{"formula": "CuGaSiO4", "sg": "Cc, monoclinic", "case": "under biaxial strain of -0.5% in the (001) plane", "xc": "r²SCAN+D4", "V/N [Å³ per atom]": 11.1}
{"formula": "HfZr4TiN6 (hafnium zirconium titanium nitride)", "sg": "Cm, monoclinic", "case": "-3.6% equibiaxial strain in (100), other strain components zero", "xc": "PBE", "computed band-gap energy [eV]": 0.00}